Calculated properties

Formula, Space group, System, Theory, Remark, Result
beta-Ga2O3, C2/m, "Sn on Ga's site next to interstitial O, charge 0, spin 1/2, on the Ga site with 6 O at a mean 2.00 Å, about C1 symmetry, nucleus: Ga with 6 O at 1.86 to 2.20 Å, 3.37 Å from the atom with the most spin", HSE06, this charge is never the stable one; the isotropic part lacks core polarization, principal value of A(⁶⁹Ga) closest to zero -26.2 MHz; ⁶⁹Ga A-tensor eigenvalue of intermediate magnitude -28.0 MHz; largest-magnitude principal value of the ⁶⁹Ga hyperfine tensor -28.3 MHz
SiC, "P6₃mc, hexagonal", "oxygen occupying the silicon site at a triple Shockley fault with (5,3) stacking on the (0001) plane, 4H polytype, Zhdanov notation read towards the Si face, charge state 0", r²SCAN (VASP), -, "Q_Bader(O), site nearest the fault plane -0.7 e; distance from O on the site closest to the fault plane to its nearest C neighbor 1.609 angstrom; off-center displacement of O at the site closest to the fault plane 0.38 angstrom; Q_Bader(O), far from the fault -0.7 e; d_min(O–C) far from the fault 1.609 angstrom; distance of the O atom from its ideal site in the bulk-like region far from the fault 0.38 angstrom"
amorphous In-Ga-Zn oxide (In:Ga:Zn = 3:2:1), -, "O atom (bonded to 2 In and 1 Ga; to 2 In and 2 Ga without the defect; 3.67 Å from the defect) at interstitial H (charge +1; as a hydroxyl; nearest metals Ga at 2.3 Å, Zn at 2.5 Å, Ga at 2.7 Å, In at 2.7 Å and Ga at 3.0 Å)", r2SCAN, "not checked against measurements; a learned potential made the glass; without the cell's charged background, about 0.2 eV higher per unit of positive charge; with the core hole its sign may differ", "initial-state O 1s core-level binding energy shift relative to the O average in the defect-free film -0.10 eV; O 1s binding energy shift in the initial-state approximation, relative to the same atom without the defect 0.05 eV"
"In-Ga-Zn oxide (amorphous, 1:3:6 metal atomic ratio)", -, "O atom (bonded to 1 In and 3 Zn; 2.82 Å from the defect) at an O vacancy holding one H (charge +1; as H on metal; the missing O was bonded to 1 Ga and 3 Zn; nearest metals Zn at 1.6 Å, Ga at 2.3 Å, Zn at 2.5 Å, Ga at 3.0 Å and Zn at 3.2 Å)", HSE06 on r²SCAN geometries, such values missed their lab check; a learned potential made the glass, ¹⁷O C_Q -2.62 MHz
In vacancy decorated with 3 H atoms near the amorphous HfO₂/amorphous In₂O₃ interface, -, 3.0 angstroms inside the In₂O₃ (amorphous) from interface 1, HISS, one site in one model; a metastable level in HSE06; the glass itself may hold the carrier; the same calculation in HSE06 missed its lab check, (+2/+1) charge transition level above the VBM of amorphous In₂O₃ 2.58 eV
reaction Rh(EtCp)(CO)2* → Rh(EtCp)(CO)* + CO* on Rh(111) precovered with 5.7 NH per nm², -, cell cross-section 1.57 nm^2, harmonic transition-state theory on optB88-vdW//rev-vdW-DF2, "the same calculation in rev-vdW-DF2 missed its lab check on clean surfaces' barriers; may be too fast, as any rise to the separated fragments isn't counted", "lg(k_fwd/s⁻¹) at 200 °C 11.0; lg(k_fwd/s⁻¹) at 300 °C 11.3; lg(k_fwd/s⁻¹) at 400 °C 11.6; log10(sr) at 300 °C, with sr the reactive sticking coefficient without blocking by the layer 0.0"
"fluorinated monoclinic HfO2(-111), with 18.3 F per nm²", -, "Si atom (bonded to H and 3 N) of intact adsorbed SiH(NMe2)3, coverage 0.76 per nm²", r²SCAN+rVV10, "the surface is metastable, as it has a lower form; a bond of the surface opens", r(Si-H) 1.47 angstrom; Si-N bond length (min) 1.70 angstrom; d_max(Si–N) 1.80 angstrom; Δz above the uppermost heavy atom of the adsorbate-free surface 3.0 angstrom
reaction Pt(CH2CHCH2)2* → Pt(CH2CHCH2)* + CH2CHCH2* on Si-terminated PtSi(011) (axes b < a < c) precovered with 17.7 Pt per nm², -, cell cross-section 1.58 nm^2, harmonic transition-state theory on r²SCAN+rVV10//rev-vdW-DF2, "the same calculation in rev-vdW-DF2 missed its lab check on clean surfaces' barriers; the surface itself rearranges; may be too fast, as any rise to the separated fragments isn't counted", lg(k_fwd/s⁻¹) at 200 °C 9.7; lg(k_fwd/s⁻¹) at 300 °C 10.2; lg(k_fwd/s⁻¹) at 400 °C 10.6; log10 of the fraction of gas-phase collisions with the surface that lead to reaction at 300 °C 0.0